DFT results

1. V4TiC4 (space group I4/m): revTPSS computed bandgap 0.00 eV